Simulation summary

- amorphous Si2N2O with 1.7 NH2, 3.4 OH and 3.4 NH per nm², reaction O-H* + B2H6 → O-BH2* + BH3* + H2 (with further changes of bonds), 1.18 nm² cell: r2SCAN+rVV10 (remark: its edge-sharing tetrahedra may be unusually reactive; one patch of a glass that a learned potential made; other bonds change too; the slab has a lower form) interatomic distance across the newly formed B–O bond in the relaxed product 1.35 Å
- CNC adsorbed on the Ni(111) surface: rev-vdW-DF2 (remark: this method missed its lab check) formation energy relative to CH4(g), NH3(g) and H2(g) 4.50 eV
- (111) surface of iridium with 25% of its fcc hollows occupied by oxygen in a 2×2 superstructure, Cl atom (in ClHSi; bonded to Si, and to Ir of the surface) of reacted SiH2Cl2 (split into ClHSi (on Ir and O), OH (with O from the slab, with no bond to the surface) and Cl (on Ir)), coverage 0.98 per nm²: r2SCAN on r2SCAN+rVV10 geometries (remark: other products may be lower) ground-state QTAIM charge of Cl -0.58 e, final-state Bader charge of Cl, including the core-hole charge -0.03 e, adsorbate Bader electron gain in the core-hole state (overstates charge transfer) 0.66
- Ruddlesden-Popper Sr4Ti3O10, (001) film at 0% biaxial strain, space group Cmce: PBEsol (remark: not checked against measurements) elastic strain energy relative to the stress-free state 0.0 meV per formula unit, in-plane stress (σ_xx + σ_yy)/2 (tensile positive) 0.0 GPa
- bixbyite In2O3 (Ia-3), carbon at the oxygen position neighboring a vacancy on the oxygen sublattice, charge +1, spin 1/2, about C1 symmetry, nucleus: In with 1 C at 2.11 Å and 4 O at 2.11 to 2.26 Å, 2.11 Å from the atom with the most spin: r2SCAN on HSE06 geometries (remark: this charge is never the stable one) ¹¹⁵In nuclear quadrupole coupling constant -435 MHz, site spin magnetisation (Voronoi-cell integration) -0.006 electrons
- gas-phase dissociative ionization e⁻ + InEt2Cl → InEtCl⁺ + C2H5 + 2 e⁻: r2SCAN-D4//ωB97X-D3(BJ) (remark: not checked against measurements) 0 K thermochemical threshold energy 8.99 eV
- α-cristobalite SiO2(101) surface with 4.9 NH2/nm², band of the rock of NH2 bonded to Si (mixed with the motion of the slab's own bonds; Si-N stretch of NH2 bonded to Si; 9 modes per cell), 1.6 nm² cell: r2SCAN+rVV10 (remark: not checked against measurements; one of several forms of this termination) infrared intensity I_⊥ (per cell, field perpendicular to the surface plane) 430 km/mol
- the gas-phase reaction Te(OEt)2 → Te(OH)(OEt) + C2H4: CCSD(T)//PBE0-D3(BJ) (remark: not checked against measurements) enthalpy of reaction at 298 K 61.0 kJ/mol